Computed values

According to DFT-r2SCAN, La4BiAs2Te (space group P2/m) has a bulk modulus of 62 GPa. According to DFT (LDA), C2Cl4N3P (space group Cmcm) (at 0.5 GPa) has a hole mass (harmonic mean over directions) of 1.401 m_e. At the DFT-r2SCAN level, Mg2Pb2Zn3S7 (space group Cm) shows an electron effective mass of 0.80 m_e. According to GAM, Ir8Li3ZnGe4 (space group I4/mmm) has a volume of 13.3 Å³/atom.